Simulation summary

When the (112̄0) face of HgMgS₃Zn in P3m1 (4.0 Å thick layer) is calculated with PBE, the CBM depth below vacuum is 3.3 eV.
When a nanosheet of ordered Hf₀.₅Zr₀.₅S₃ is calculated with PBEsol, the CBM depth below vacuum is 4.9 eV.
We ran PBE0@PBE on a (101)-oriented film of GeO₂ (approximately 7 Å thick, with S on the outermost O sites) and found that its CBM depth below vacuum is 4.5 eV.
When the (100) face of CdS₂SeZn₂ in I4̄m2 (7.9 Å thick layer) is calculated with PBEsol, the CBM depth below vacuum is 4.0 eV.
We ran HSE06 on the (111) face of vacancy-ordered double perovskite Br₆Rb₂Sn in Fm3̄m (19.1 Å thick layer) and found that its CBM depth below vacuum is 4.8 eV.
We ran PBEsol on the (010) face of MgPbS₂ in Pmmn (14.2 Å thick layer) and found that its CBM depth below vacuum is 3.3 eV.
In experiments on GaP (F-43m), the electron affinity is 4 eV (300 K). When the (112̄0) face of hexagonal GaP (5.7 Å thick layer) is calculated with HSE06@PBE, the CBM depth below vacuum is 4.4 eV.
When the (010) face of IIn in Cmcm (6.2 Å thick layer) is calculated with PBE+SOC, the CBM depth below vacuum is 2.7 eV.
We ran r2SCAN on the (001) surface of Ti3O5 in Cmcm (4.9 Å film) and found that its CBM depth below vacuum is 3.6 eV.
When a (101̄0)-oriented film of SZn (approximately 10 Å thick, with Se on the outermost S sites) is calculated with LDA, the CBM depth below vacuum is 4.2 eV.
We ran r2SCAN+rVV10 on the (010) face of PbSnTe₂ in C2/m (9.2 Å thick layer) and found that its CBM depth below vacuum is 3.9 eV.
We ran PBE+D3 on the (10-10) surface of wurtzite AlP in P63mc (13.4 Å film) and found that its CBM depth below vacuum is 3.9 eV.
We ran HSE06@PBE on a nanosheet of ordered Sn₀.₂₅Ge₀.₇₅Se (remark: doubtful) and found that its CBM depth below vacuum is 3.2 eV.
When the (010) surface of SnHfS3 in Pnma (3.7 Å film) is calculated with HSE06, the CBM depth below vacuum is 3.8 eV.
When a nanosheet of MoS₄Se₂W₂ in Cm (layer count 1) is calculated with PBE, the CBM depth below vacuum is 3.8 eV.
Measurements on La2O3 (P-3m1) find an electron affinity of 1.9 eV. We ran PBE on the (0001) face of hexagonal La₂O₃ in P3̄m1 (6.2 Å thick layer) and found that its CBM depth below vacuum is 1.8 eV.
We ran revPBE on the (11-20) surface of InGaAlAs3 in P3m1 (6.2 Å film) and found that its CBM depth below vacuum is 4.4 eV.
When a nanosheet of SSb₄Se₃Te₂ in Cm (layer count 1) is calculated with r2SCAN+rVV10 (remark: doubtful), the CBM depth below vacuum is 4.8 eV.
We ran MS2 on the (100) face of GeSi₄Sn in Imm2 (H-passivated thin film, t = 6.0 Å) and found that its CBM depth below vacuum is 3.3 eV.
When a sheet of PtAsBr in P3m1 (2 layers) is calculated with PBE (remark: doubtful), the CBM depth below vacuum is 4.9 eV.
We ran r2SCAN on the (010) face of PbS₂Sn in Amm2 (8.2 Å thick layer) and found that its CBM depth below vacuum is 4.0 eV.
When the (112̄0) face of ordered Si₀.₅Ge₀.₂₅Sn₀.₂₅ in R3m (H-passivated thin film, t = 4.1 Å) is calculated with PBE, the CBM depth below vacuum is 3.1 eV.
We ran PBE on the (0001) face of β-Ge₃N₄ (6.2 Å thick layer) and found that its CBM depth below vacuum is 5.1 eV.
We ran PBEsol on the (010) face of NbO₅Ta in P2₁/m (5.7 Å thick layer) and found that its CBM depth below vacuum is 3.9 eV.